Computed values

1. Sc5MnAl2C2 [I4/mmm, tetragonal]: DFT (PBEsol) total magnetic moment per atom 0.27 μB/atom
2. ScZn3(0001) surface [P6_3/mmc, hexagonal], thickness t = 8.6 Å: DFT (PBE) work function Φ 3.91 eV
3. AlN (aluminum nitride) [Fm-3m, cubic], (001) face, thickness t = 18.2 Å: r2SCAN+rVV10 conduction band minimum below the vacuum level 1.11 eV; vs expt.: AlN (phase not stated): electron affinity 1.9 eV (clean surface, approximate)
4. Al2S3 [R-3c], (10-10) surface, 3.5 Å film: DFT-LDA IP 6.20 eV
5. KTaO3 [Pm-3m], neutral Ta interstitial, 40-atom cell: TPSS (remark: doubtful: the moment doesn't fit the electron count, so bands are partly filled on this k-mesh) total magnetic moment per cell 1.962 μB, largest single-site spin moment (m_max) 1.084 μB
6. Pt3NiSi4 [Cmc2_1, orthorhombic]: PET-OMat-S (machine-learned potential) cell volume per atom 14.6 A^3/atom
7. Zn (zinc), (0001) slab, ~7 Å thick, outermost Zn replaced by Hg: WC calculated Eg 0.00 eV
8. In2GaAs3 [Cc, monoclinic]: DFT (PBEsol) length of lattice vector a 7.277 Å, lattice constant b 12.63 Å, cell length c 7.265 Å, D_calc 5.522 g/cc, average nearest-neighbor distance ⟨dNN⟩ 2.516 Å, cell angle beta (conventional cell) 109.3 deg
9. Ge4S2SeTe [Pm], I substituting for Te, 1 in 4: SevenNet-l3i5 (machine-learned potential) (remark: doubtful: it includes the strain energy of another functional's geometry) energy of substitution -0.06 eV
10. K2S (potassium sulphide) [Fm-3m, cubic]: HSEsol calculated direct band gap 3.415 eV
11. AlGa2B3N6 [Cm], (010) surface, 12.9 Å film: r2SCAN meta-GGA (remark: doubtful: the cells may differ in a second way, such as a distortion that only some of them made, so their differences needn't come from the stated change) surface energy per unit area 0.29 J/m^2
12. LiInO2 (lithium indium oxide) [R-3m, rhombohedral]: DFT (PBE) conduction-band effective mass 0.33 m0
13. FeB-type TiSi [Pnma], (100) surface, 9.8 Å film: DFT (PBE) electronic density of states near the Fermi level (within about 0.2 eV) 0.590 states/eV per atom
14. Na3I2Br(11-20) surface [P-6m2, hexagonal], thickness t = 8.6 Å: r2SCAN+D4 calculated direct band gap 4.373 eV
15. HfCo2Si(110) surface [P4/mmm, tetragonal], thickness t = 3.9 Å: DFT (PBEsol) surface energy per unit area 1.93 J/m^2
16. MoAl5(10-10) surface [P6_322, hexagonal], thickness t = 12.8 Å: PET-OMat-S (machine-learned potential) surface energy per unit area 1.91 J/m^2